DFT results

We ran HSE06 on a boron–vacancy defect pair (B<sub>Si</sub>–V<sub>Si</sub>) in zincblende SiC (3C polytype, charge -1, spin 1, about Cs symmetry, nucleus: B with 4 C at 1.66 to 1.79 Å, part of the defect, 4.96 Å from the atom with the most spin) (remark: the ground state is unsure; may be spin-contaminated; in a test radical the isotropic part was over 25% off the all-electron value) and found that its principal ¹¹B hyperfine value (smallest in size) is 5.92 MHz, its principal ¹¹B hyperfine value (middle in size) is 7.54 MHz, its principal ¹¹B hyperfine value (largest in size) is 8.20 MHz and its core-polarization part of the isotropic ¹¹B hyperfine coupling is -0.84 MHz.

When the reaction In(SCH3)* + CH3SH(g) → In(SCH3)2* + H* (on O) at a top In atom (originally bonded to 5 O) on adsorbate-free In<sub>2</sub>O<sub>3</sub>(111) (bixbyite) (surface area of 1.78 nm² per cell) is calculated with r2SCAN+rVV10 (remark: not checked against measurements; a state may be metastable), the reaction energy of the ligand's uptake is -1.12 eV.

We ran r2SCAN on r2SCAN+rVV10 geometries on an Al atom (bonded to 3 Cl, and to 3 O of the surface) of intact adsorbed Al2Cl6 on hydroxylated (0001) surface of α-Al<sub>2</sub>O<sub>3</sub> with a bridging OH density of 15.3 nm⁻² (surface coverage 0.73 nm⁻²) (remark: partly dissociated, with a bond stretched by over 18%) and found that its Bader charge of Al (ground state) is 2.47 e, its Bader charge of Al (with the core hole, counting its charge) is 2.69 e and its adsorbate's gain of Bader electrons with the core hole (which overstates the charge transfer) is 0.28.

We ran r2SCAN on a beryllium–fluorine defect pair (Be<sub>Ga</sub>–F<sub>i</sub>) in wurtzite GaN (space group P6<sub>3</sub>mc) (charge -1, Cs symmetry, local vibrational mode: the 2nd highest of 7) (remark: may lie within the host's longitudinal optical band) and found that its share of the mode's kinetic energy (on an N 1.79 Å from the defect's Be) is 0.26, its share of the mode's kinetic energy (on an N 2.07 Å from the defect's F) is 0.25, its share of the mode's kinetic energy (on an N 1.80 Å from the defect's Be) is 0.24 and its share of the mode's kinetic energy (on the defect's F) is 0.09.

We ran r2SCAN on HSE06 geometries on a carbon–magnesium defect pair (C<sub>O</sub>–Mg<sub>Hf</sub>) in HfO<sub>2</sub> (space group Pca2<sub>1</sub>) (charge +1, spin 1/2, on the O site with 3 Hf at a mean 2.10 Å, about C1 symmetry, nucleus: O with 1 C at 1.39 Å, 1 Mg at 2.13 Å and 2 Hf at 2.29 to 2.64 Å, 1.39 Å from the atom with the most spin) (remark: the electron may be partly the host's own) and found that its quadrupole coupling eQVzz/h of ¹⁷O is -7.47 MHz and its net spin on the atom (in its Voronoi cell) is 0.108 electrons.

When an ordered monolayer of C6H6O (R-OH → RO* + ½ H2, R = phenyl) on unfunctionalized NiAl(110) (surface density 3.46 molecules per nm², 2 in each cell) is calculated with rev-vdW-DF2 (remark: this kind of calculation missed its lab check; such tilts were far too large), the mean tilt of the tails from the surface normal is 19 degrees.

When SiI<sub>2</sub>N(CH<sub>3</sub>)<sub>2</sub>* → SiIN(CH<sub>3</sub>)<sub>2</sub>* + I* on Si-terminated HfSi(210) (b < c < a) is calculated with r2SCAN+rVV10//rev-vdW-DF2 (remark: the same calculation in rev-vdW-DF2 missed its lab check; no saddle, as the path falls straight to the products), the energy of the proposed path's top above the adsorbed reactant is 0.13 eV.

When the vapor-phase ligand metathesis of AlH(C<sub>2</sub>H<sub>5</sub>)<sub>2</sub> with SiH<sub>4</sub> giving AlH<sub>2</sub>(C<sub>2</sub>H<sub>5</sub>) and SiH<sub>3</sub>CH<sub>2</sub>CH<sub>3</sub> is calculated with r2SCAN-D4//ωB97X-D3(BJ) (remark: not checked against measurements), the reaction enthalpy at 298 K is -1.9 kJ/mol.

When a Cl atom (in Cl3Si; bonded to Si; one of 6 alike) of the adsorbed product of the step Si2Cl6 → SiCl3* + SiCl3* (SiCl3 = trichlorosilyl) on clean (110)-oriented GaAs surface (surface coverage 0.74 nm⁻²) is calculated with PBEsol ΔSCF on r2SCAN+rVV10 geometries (remark: not checked against measurements; the product may have lower forms), the core-level Cl 2p3/2 binding-energy shift (relative to Cl bonded to Si in gaseous Si2Cl6) is -2.17 eV.

We ran harmonic transition-state theory on rev-vdW-DF2 on Ni(C<sub>2</sub>H<sub>5</sub>)Cl* → Ni(C<sub>2</sub>H<sub>4</sub>)Cl* + H* on Ni(111) (remark: this method missed its lab check on barriers) and found that its log10 of the forward rate constant in s⁻¹ (200 °C) is 7.5, its log10 of the forward rate constant in s⁻¹ (300 °C) is 8.3, its log10 of the forward rate constant in s⁻¹ (400 °C) is 8.9 and its log10 of the backward rate constant in s⁻¹ (300 °C, per site at unit coverages) is 4.5.

When the reaction Mo((CH3)3CN)2(N(CH3)2)2(g) + 2 SiH4(g) → MoSi2(s) + 2 CH3C(CH2)CH3(g) + 4 HCN(g) + 9 H2(g) is calculated with r2SCAN+rVV10//rev-vdW-DF2 (remark: this method missed its lab check, putting depositions too far uphill), the electronic reaction energy is 7.90 eV, the reaction free energy with each gas at 1 bar (200 °C) is -1.41 eV, the reaction free energy with each gas at 1 bar (300 °C) is -3.02 eV and the reaction free energy with each gas at 1 bar (400 °C) is -4.64 eV.

When the band of the bend of SiH bonded to three Si (8 modes per cell) at the reacting site after the step Si-H* + Ru(EtCp)(dmpd) → Si-Ru(EtCp)* + Hdmpd (dmpd = 2,4-dimethylpentadienyl) on hydrogen-terminated silicon (100)-(2×1) with one hydrogen atom at each end of every dimer (in-plane cell area of 1.2 nm²) is calculated with rev-vdW-DF2 (remark: not checked against measurements; the product may have lower forms), the infrared intensity (per cell, field normal to the surface) is 0.6 km/mol.